Computed values

r2SCAN gives EuAs2O6 (P-31m) a europium 5d occupation number per atom of 0.7, a Eu 5d-band center vs. EF (occupied states) of -6.82 eV, a europium 4f occupation number per atom of 6.7, a Eu 4f-band center vs. EF (occupied states) of -0.15 eV, an arsenic 4s occupation number per atom of 0.7 and an As 4s-band center vs. EF (occupied states) of -13.46 eV. r2SCAN gives Ca3Ga2Sn2SiO12 (I41/acd) a shortest Si–O distance of 1.64 Å, a shortest Ga–O distance of 1.85 Å, a shortest Sn–O distance of 2.03 Å and a shortest Ca–O distance of 2.37 Å. r2SCAN gives YRu2SiC (Cmcm) an ε2^inter(0.5 eV) of 62, an ε2^inter(0.75 eV) of 35, an ε2^inter(1 eV) of 27, an ε2^inter(1.25 eV) of 22, an ε2^inter(1.5 eV) of 19 and an ε2^inter(2 eV) of 18. r2SCAN predicts that Ti2CoPt (P2/m) has a single-crystal elastic constant C46 of -16.7 GPa. r2SCAN predicts that Pt6BBi2 (C2/m) has a reflectance at a wavelength of 450 nm of 60 %, a reflectance at a wavelength of 550 nm of 61 %, a reflectance at a wavelength of 633 nm of 59 % and a reflectance at a wavelength of 650 nm of 59 %. r2SCAN+rVV10 gives Cs3Rb4NaCl8 (R-3m) an energy above the ground-state hull of 59 meV per atom, an E_coh of 3.31 eV/atom and a ρ_calc of 3.01 g/cm3. r2SCAN+U predicts that CeClF2 (Cmcm) has a site-resolved magnetic moment (Ce) of 0.95 Bohr magnetons. r2SCAN predicts that Sc4IrPd2Ag (R-3m) has a B0 of 121 GPa.